{"formula": "ferroelectric LiTaO3", "case": "biaxially strained by +2.25% in the (0001) plane", "xc": "r2SCAN0", "calculated smallest direct gap [eV]": 6.289, "expt.": "unstrained LiTaO3 (R3c): smallest direct gap = 4.9 eV (298 K)"}
{"formula": "ZnSiN2", "sg": "P3m1", "xc": "PBE+D3(BJ)", "remark": "doubtful", "static dielectric constant": 10.5}
{"formula": "orthorhombic Ba2SnO4", "sg": "Pnma, No. 62", "xc": "DFT (PBEsol)", "formation energy [eV per atom]": -2.31}
{"formula": "Bi2RuFeO6", "sg": "R3", "case": "-1% biaxial strain in the (0001) plane", "xc": "PET-OMat-S (machine-learned potential)", "volume [Å³ per atom]": 13.2}
{"formula": "monoclinic Mg2ZnCl6", "sg": "C2/m, No. 12", "xc": "DFT-LDA", "volume [Å³ per atom]": 20.5}
{"formula": "cubic SiC7", "sg": "P-43m, No. 215", "case": "biaxially strained by +1.6% in the (001) plane", "xc": "DFT (PBE)", "density [g/cm³]": 3.279, "mean distance to the nearest neighbour [Å]": 1.645, "shortest distance from C to its first shell of neighbours [Å]": 1.624, "longest distance from C to its first shell of neighbours [Å]": 1.777, "strain normal to the (001) plane [%]": -0.634}
{"formula": "MgRuO3", "sg": "R-3", "case": "on the lattice of MgFeO3", "xc": "DFT (PBE)", "mean distance to the nearest neighbour [Å]": 1.938, "mean distance from the Ru site to its 6 nearest neighbours [Å]": 1.987}
{"formula": "hexagonal Au2AgGa", "sg": "P-6m2, No. 187", "xc": "SevenNet-l3i5 (machine-learned potential)", "remark": "doubtful: it relaxed to a cell whose proportions differ from the given one's by over 8%", "shear modulus (Hill average) [GPa]": 11.54, "Young's modulus (Hill average) [GPa]": 33.28, "elastic constant C11 [GPa]": 94.00, "elastic constant C12 [GPa]": 84.49, "elastic constant C13 [GPa]": 102.8, "elastic constant C33 [GPa]": 173.7}
{"formula": "tetragonal Fe2CoPd", "sg": "P4/mmm, No. 123", "xc": "DFT (PBEsol)", "net magnetic moment [μB per atom]": 1.93}
{"formula": "cubic NiLiF3", "sg": "Pm-3m, No. 221", "xc": "DFT (PBEsol)", "remark": "doubtful", "shear modulus (Hill average) [GPa]": 25.78, "Young's modulus (Hill average) [GPa]": 71.08, "elastic constant C11 [GPa]": 171.4, "elastic constant C12 [GPa]": 60.94, "elastic constant C44 [GPa]": 14.60, "Poisson's ratio (Hill average)": 0.379}
{"formula": "HfTe2", "sg": "P-3m1", "case": "+1% biaxial strain in the (0001) plane", "xc": "PBE+rVV10L", "volume [Å³ per atom]": 30.4}
{"formula": "hexagonal TaP", "sg": "P-6m2, No. 187", "case": "in the unit cell of MoP", "xc": "WC", "density of states within about 0.2 eV of the Fermi level [states/eV per atom]": 0.155, "mean Fermi velocity [10⁵ m/s]": 4.565}
{"formula": "rhombohedral Sc3SbTe6", "sg": "R3m, No. 160", "xc": "DFT-LDA", "density of states within about 0.2 eV of the Fermi level [states/eV per atom]": 0.110}
{"formula": "monoclinic MoSSe", "sg": "Cm, No. 8", "case": "biaxially strained by -1.2% in the (100) plane", "xc": "GFN1-xTB (tight binding)", "calculated smallest direct gap [eV]": 1.388}
{"formula": "W7Nb", "sg": "P-4m2", "case": "+0.8% uniaxial strain along [100]", "xc": "LAK", "remark": "doubtful", "density of states within about 0.2 eV of the Fermi level [states/eV per atom]": 0.461}
{"formula": "CoCu", "sg": "P-6m2", "xc": "DFT (PBE)", "volume [Å³ per atom]": 11.5}